Calculated properties

DD-r2SCANH with spin-orbit coupling predicts that BaCdSbF in P4/nmm has a theoretical band gap of 0.89 eV.
r2SCAN predicts that the zirconium aluminum nitride Zr2AlN in Cmcm has a bulk modulus of 156 GPa.
r2SCAN predicts that Y12Cu5Bi in Immm has a volume of 26.3 Å³ per atom.
r2SCAN predicts that intermetallic NbMo4(201) in C2/m has a surface energy of 3.21 J/m².
r2SCAN+rVV10 gives Sc2 Si1 Te1 in R-3m a formation energy of -1.09 eV per atom.
G0W0@HSE06 with spin-orbit coupling gives intermetallic LaHfRh in Pnma (start: HSE06) a margin of the class by G0W0 of 0.20 eV and an inversion energy by G0W0 (negative if inverted) of 0.20 eV.
r2SCAN, with independent particles gives Lu2In in P63/mmc a film's extinction coefficient k at 365 nm of 2.18 and a film's refractive index n at 365 nm of 2.40.
r2SCAN+U predicts that Ni2GeO4 in Fd-3m has a frequency of the strongest infrared line of 656 cm⁻¹, a strength of the strongest infrared line of 1980 km/mol per formula unit, a strength per volume of all the infrared lines of 57.16 km/mol per Å³, a share of the strongest infrared line in the strength of all of 50 % and a highest vibration at Γ, without the longitudinal shift of 755 cm⁻¹.